At the PBEsol ΔSCF on r2SCAN+rVV10 geometries level, a C atom (in a molecule with no bond to the surface; bonded to 3 H and N; one of 2 alike) of intact adsorbed SiMe3(NMe2) on α-cristobalite SiO2(101) with 4.9 single silanols per nm² (coverage 0.61 per nm²) (remark: its lab check passed, but had no case like this) shows a core-level C 1s binding energy (from the vacuum level of the adsorbate-free surface, calibrated to one measured line) of 291.14 eV. At the RPBE at r2SCAN's lattice level, the Ge–C complex (Ge_Si–C_Si) in beta-silicon nitride (Cs geometry, charge q = 0) shows a mean distance from C to 4 N neighbours (for the defect's C) of 1.528 Å. At the RPBE//rev-vdW-DF2 level, the reaction Ir(CH3C(O)CHC(CH2)O)(acac)* → Ir(acac)* + CH3C(O)CHC(CH2)O* on Si-terminated IrSi(011) (axes b < a < c) (acac: acetylacetonate) (remark: this method puts whole depositions too far uphill) shows a reaction energy (each species adsorbed separately) of -0.72 eV. According to HSE06 hybrid DFT, O-site N in amorphous In-Zn mixed oxide ([In]:[Zn] = 5:1) (E_F − E_CBM = 0, vs. ½N2 and ½O2) (remark: a learned potential made the glass; not checked against measurements, and a related check on crystals missed) has a standard deviation over sites of the formation energy (charge +1) of 0.43 eV and a standard deviation over sites of the formation energy (charge -1) of 0.26 eV. According to scalar-relativistic PBE0, an isolated Co⁰–Ni⁰ atom pair (lowest-energy electronic solution found, vs. two non-interacting atoms) (remark: not checked against measurements) has an interaction energy (0.6 Å apart) of 604.4 eV, an interaction energy (0.7 Å apart) of 336.1 eV, an interaction energy (0.8 Å apart) of 197.1 eV, an interaction energy (0.9 Å apart) of 118.6 eV, an interaction energy (1 Å apart) of 70.54 eV and an interaction energy (1.1 Å apart) of 41.40 eV. At the harmonic transition-state theory on rev-vdW-DF2 level, the reaction WCl6* → WCl5* + Cl* on W(110) (remark: this method missed its lab check on barriers; it probably has a faster way to split) shows a log10 of the forward rate constant in s⁻¹ (200 °C) of 11.3, a log10 of the forward rate constant in s⁻¹ (300 °C) of 11.6, a log10 of the forward rate constant in s⁻¹ (400 °C) of 11.7, a log10 of the backward rate constant in s⁻¹ (300 °C, per site at unit coverages) of -22.3 and a log10 of the reaction probability per collision from the gas (300 °C) of 0.0. According to scalar-relativistic r2SCAN, an isolated pair of neutral Sr and Tc atoms (lowest electronic state found) has a highest occupied orbital energy (1.3 Å apart) of -4.68 eV, a highest occupied orbital energy (1.4 Å apart) of -4.29 eV, a highest occupied orbital energy (1.5 Å apart) of -3.60 eV, a highest occupied orbital energy (1.6 Å apart) of -3.10 eV, a highest occupied orbital energy (1.8 Å apart) of -2.50 eV and a highest occupied orbital energy (2 Å apart) of -3.42 eV. According to GGA-PBEsol, Y- and F-doped o-HfO2 (Pca2₁), Y on 3.12% of cation sites and F on 1.56% of anion sites (mechanically free, single SQS configuration Hf31YO63F, uniform polarization flip, spacer layers turn polar and polar layers turn into spacers) (remark: not checked against measurements) has an energy of the reversed state relative to the start, with the dopants left in place of 16.3 meV per formula unit and a spontaneous polarization (half the charge switched along c) of 52.9 μC/cm². According to r2SCAN on HSE06 geometries, a N interstitial defect in diamond cubic silicon [No. 227] (charge 0, spin 1/2, about Cs symmetry, nucleus: Si with 4 Si at 2.37 to 2.46 Å, 3.29 Å from the atom with the most spin) (remark: the isotropic part lacks core polarization) has an isotropic ²⁹Si hyperfine coupling a of -93.6 MHz and an axial ²⁹Si hyperfine coupling b (A∥ = a + 2b) of 4.45 MHz. According to harmonic transition-state theory on r2SCAN+rVV10//rev-vdW-DF2, the dissociation of adsorbed acac into adsorbed CH3C(O)CHC(CH2)O and H on Co(0001) (acac: acetylacetonate) (remark: the same calculation in rev-vdW-DF2 missed its lab check on barriers) has a log10 of the forward rate constant in s⁻¹ (200 °C) of 4.9, a log10 of the forward rate constant in s⁻¹ (300 °C) of 6.4, a log10 of the forward rate constant in s⁻¹ (400 °C) of 7.5 and a log10 of the backward rate constant in s⁻¹ (300 °C, per site at unit coverages) of 5.0. At the CCSD(T)//ωB97X-D3(BJ) level, gas-phase GeCl(NH2)3 fragmentation yielding GeCl(NH2)2 and NH2 (remark: not checked against measurements) shows a bond dissociation energy at 0 K of 3.78 eV. According to r2SCAN ΔSCF on r2SCAN+rVV10 geometries, a surface In atom (bonded to 6 O; 0.8 Å below the surface's top heavy atom) of uncovered (111) face of In2O3 in its bixbyite form has a core-level In 3d5/2 binding-energy shift (relative to the substrate's own line) of -0.51 eV, an initial-state part of the In 3d5/2 shift (relative to the substrate's own line) of -0.65 eV and a final-state (screening) part of the In 3d5/2 shift (relative to the substrate's own line) of 0.14 eV.